{"formula": "SrY₂Te₃", "sg": "P6₃/mmc, hexagonal", "xc": "DFT-r2SCAN", "spin polarisation of the current, negative for the minority spin [%]": 0.00, "lowest plasma frequency of any direction [eV]": 1.95, "highest plasma frequency of any direction [eV]": 3.50, "resistivity times mean free path [10⁻¹⁶ Ω m²]": 28.1, "resistivity times mean free path, along the best axis [10⁻¹⁶ Ω m²]": 22.3, "resistivity times mean free path, along the worst axis [10⁻¹⁶ Ω m²]": 58.3}
{"formula": "Nb₇O₁₂F₉", "sg": "R3̄, rhombohedral", "xc": "DFT-r2SCAN", "spin polarisation of the current, negative for the minority spin [%]": 99, "lowest plasma frequency of any direction [eV]": 0.90, "highest plasma frequency of any direction [eV]": 1.09, "resistivity times mean free path [10⁻¹⁶ Ω m²]": 91.8, "resistivity times mean free path, along the best axis [10⁻¹⁶ Ω m²]": 81.6, "resistivity times mean free path, along the worst axis [10⁻¹⁶ Ω m²]": 122.3}
{"formula": "AlGe₃O₈", "sg": "Cmmm, orthorhombic", "xc": "r²SCAN+rVV10", "spin polarisation of the current, negative for the minority spin [%]": 0.00, "root-mean-square Fermi velocity [10⁵ m/s]": 1.98, "lowest plasma frequency of any direction [eV]": 1.37, "resistivity times mean free path [10⁻¹⁶ Ω m²]": 31.4, "resistivity times mean free path, along the best axis [10⁻¹⁶ Ω m²]": 25.7, "resistivity times mean free path, along the worst axis [10⁻¹⁶ Ω m²]": 55.4}
{"formula": "Y2Au6In", "sg": "I4/mmm", "xc": "DFT-r2SCAN", "spin polarisation of the current, negative for the minority spin [%]": 0.00, "lowest plasma frequency of any direction [eV]": 3.54, "highest plasma frequency of any direction [eV]": 5.79, "resistivity times mean free path [10⁻¹⁶ Ω m²]": 15.8, "resistivity times mean free path, along the best axis [10⁻¹⁶ Ω m²]": 13.1, "resistivity times mean free path, along the worst axis [10⁻¹⁶ Ω m²]": 27.6}
{"formula": "K₂MgGa₃F₁₂", "sg": "Pn3̄m, cubic", "xc": "DFT-r2SCAN", "spin polarisation of the current, negative for the minority spin [%]": 0.00, "lowest plasma frequency of any direction [eV]": 2.43, "highest plasma frequency of any direction [eV]": 2.43, "resistivity times mean free path [10⁻¹⁶ Ω m²]": 50.0, "resistivity times mean free path, along the best axis [10⁻¹⁶ Ω m²]": 50.0, "resistivity times mean free path, along the worst axis [10⁻¹⁶ Ω m²]": 50.0}
{"formula": "BaNb₄O₆", "sg": "P4/mmm, tetragonal", "xc": "DFT-r2SCAN", "spin polarisation of the current, negative for the minority spin [%]": 0.00, "lowest plasma frequency of any direction [eV]": 2.89, "highest plasma frequency of any direction [eV]": 3.37, "resistivity times mean free path [10⁻¹⁶ Ω m²]": 24.6, "resistivity times mean free path, along the best axis [10⁻¹⁶ Ω m²]": 23.8, "resistivity times mean free path, along the worst axis [10⁻¹⁶ Ω m²]": 26.3}
{"formula": "YAl", "sg": "Cmcm, orthorhombic", "xc": "DFT-r2SCAN", "spin polarisation of the current, negative for the minority spin [%]": 29, "lowest plasma frequency of any direction [eV]": 2.92, "highest plasma frequency of any direction [eV]": 4.73, "resistivity times mean free path [10⁻¹⁶ Ω m²]": 16.3, "resistivity times mean free path, along the best axis [10⁻¹⁶ Ω m²]": 11.7, "resistivity times mean free path, along the worst axis [10⁻¹⁶ Ω m²]": 28.5}
{"formula": "TaS₂", "sg": "P6₃/mmc, hexagonal", "xc": "DFT-r2SCAN", "spin polarisation of the current, negative for the minority spin [%]": 16, "lowest plasma frequency of any direction [eV]": 0.95, "highest plasma frequency of any direction [eV]": 2.50, "resistivity times mean free path [10⁻¹⁶ Ω m²]": 31.2, "resistivity times mean free path, along the best axis [10⁻¹⁶ Ω m²]": 22.8, "resistivity times mean free path, along the worst axis [10⁻¹⁶ Ω m²]": 117.5}
{"formula": "CaTaS₃", "sg": "Pnma, orthorhombic", "xc": "DFT-r2SCAN", "spin polarisation of the current, negative for the minority spin [%]": 0.00, "lowest plasma frequency of any direction [eV]": 0.28, "highest plasma frequency of any direction [eV]": 3.24, "resistivity times mean free path [10⁻¹⁶ Ω m²]": 59.4, "resistivity times mean free path, along the best axis [10⁻¹⁶ Ω m²]": 21.3, "root-mean-square Fermi velocity [10⁵ m/s]": 3.97}
{"formula": "AuZn₂", "sg": "I4/mmm, tetragonal", "xc": "DFT-r2SCAN", "spin polarisation of the current, negative for the minority spin [%]": 0.00, "lowest plasma frequency of any direction [eV]": 8.54, "highest plasma frequency of any direction [eV]": 8.76, "resistivity times mean free path [10⁻¹⁶ Ω m²]": 9.1, "resistivity times mean free path, along the best axis [10⁻¹⁶ Ω m²]": 9.0, "resistivity times mean free path, along the worst axis [10⁻¹⁶ Ω m²]": 9.3}
{"formula": "PdIn", "sg": "P6/mmm, hexagonal", "xc": "r²SCAN+rVV10", "spin polarisation of the current, negative for the minority spin [%]": 0.00, "root-mean-square Fermi velocity [10⁵ m/s]": 7.80, "lowest plasma frequency of any direction [eV]": 3.49, "resistivity times mean free path [10⁻¹⁶ Ω m²]": 13.8, "resistivity times mean free path, along the best axis [10⁻¹⁶ Ω m²]": 6.8, "resistivity times mean free path, along the worst axis [10⁻¹⁶ Ω m²]": 28.0}
{"formula": "Hf₃ZrN₄", "sg": "Pm3̄m, cubic", "xc": "DFT-r2SCAN", "spin polarisation of the current, negative for the minority spin [%]": 0.00, "lowest plasma frequency of any direction [eV]": 9.06, "highest plasma frequency of any direction [eV]": 9.06, "resistivity times mean free path [10⁻¹⁶ Ω m²]": 6.8, "resistivity times mean free path, along the best axis [10⁻¹⁶ Ω m²]": 6.8, "resistivity times mean free path, along the worst axis [10⁻¹⁶ Ω m²]": 6.8}
{"formula": "Os4AlSi3", "sg": "P4/mmm", "xc": "DFT-r2SCAN", "spin polarisation of the current, negative for the minority spin [%]": 0.00, "lowest plasma frequency of any direction [eV]": 5.52, "highest plasma frequency of any direction [eV]": 6.19, "resistivity times mean free path [10⁻¹⁶ Ω m²]": 12.4, "resistivity times mean free path, along the best axis [10⁻¹⁶ Ω m²]": 11.7, "resistivity times mean free path, along the worst axis [10⁻¹⁶ Ω m²]": 13.9}
{"formula": "Zr8S13Cl", "sg": "R3", "xc": "DFT-r2SCAN", "spin polarisation of the current, negative for the minority spin [%]": 0.00, "lowest plasma frequency of any direction [eV]": 1.59, "highest plasma frequency of any direction [eV]": 1.91, "resistivity times mean free path [10⁻¹⁶ Ω m²]": 45.6, "resistivity times mean free path, along the best axis [10⁻¹⁶ Ω m²]": 36.1, "resistivity times mean free path, along the worst axis [10⁻¹⁶ Ω m²]": 52.5}
{"formula": "ZnAl4", "sg": "R-3m", "xc": "DFT-r2SCAN", "spin polarisation of the current, negative for the minority spin [%]": 0.00, "lowest plasma frequency of any direction [eV]": 10.48, "highest plasma frequency of any direction [eV]": 10.68, "resistivity times mean free path [10⁻¹⁶ Ω m²]": 6.4, "resistivity times mean free path, along the best axis [10⁻¹⁶ Ω m²]": 6.3, "resistivity times mean free path, along the worst axis [10⁻¹⁶ Ω m²]": 6.7}
{"formula": "Ti₆C₂N", "sg": "P4₂/mnm, tetragonal", "xc": "DFT-r2SCAN", "spin polarisation of the current, negative for the minority spin [%]": 0.00, "lowest plasma frequency of any direction [eV]": 3.34, "highest plasma frequency of any direction [eV]": 3.92, "resistivity times mean free path [10⁻¹⁶ Ω m²]": 13.8, "resistivity times mean free path, along the best axis [10⁻¹⁶ Ω m²]": 11.6, "resistivity times mean free path, along the worst axis [10⁻¹⁶ Ω m²]": 15.1}